Task: estimate the ωB97X-D3(BJ) result for the formation of SiCl(CH2)(CH3)2 and NH3 from SiCl(CH3)3 and NH2 via gas-phase abstraction.
Answer: N-H distance (new bond in the second product) 1.01 Å, N-H Mayer bond order (new bond in the second product) 1.00 and Hirshfeld charge on the N in the second product -0.33 e